| Compound | Space group | Theory | Result |
|---|---|---|---|
| Sr2TiSiO6 | Fm-3m | DFT-r2SCAN | calculated density 5.35 g/cm^3; formation energy ΔE_cp relative to the most competing phases 85 meV/atom; atomization energy per atom 6.28 eV/atom |
| Sc3GaO4 | P21/c | DFT-r2SCAN | calculated density 4.27 g/cm^3; formation energy ΔE_cp relative to the most competing phases 98 meV/atom; atomization energy per atom 6.49 eV/atom; electronic DOS g(E_F) 0.06 per eV per atom |
| SrRu2O4 | I41md | DFT-r2SCAN | calculated density 6.06 g/cm^3; formation energy ΔE_cp relative to the most competing phases 110 meV/atom; atomization energy per atom 5.29 eV/atom; electronic DOS g(E_F) 0.17 per eV per atom |
| Mn3Ir2Al | Fd-3m | DFT-r2SCAN | calculated density 10.35 g/cm^3; formation energy ΔE_cp relative to the most competing phases 96 meV/atom; atomization energy per atom 5.08 eV/atom; electronic DOS g(E_F) 0.39 per eV per atom |
| Ni2Mo2Cl11 | P-1 | r2SCAN+U+rVV10 | calculated density 3.19 g/cm^3; formation energy ΔE_cp relative to the most competing phases 37 meV/atom |
| SrAgGeNbO6 | R3 | DFT-r2SCAN | calculated density 6.55 g/cm^3; formation energy ΔE_cp relative to the most competing phases 64 meV/atom; atomization energy per atom 5.48 eV/atom |
| Sc3B4C | C2/m | DFT-r2SCAN | calculated density 3.73 g/cm^3; formation energy ΔE_cp relative to the most competing phases 38 meV/atom; atomization energy per atom 6.34 eV/atom; electronic DOS g(E_F) 0.29 per eV per atom |
| BiCu(CO3)2 | P21 | r2SCAN+rVV10 | calculated density 5.34 g/cm^3; formation energy ΔE_cp relative to the most competing phases 47 meV/atom; atomization energy per atom 5.19 eV/atom |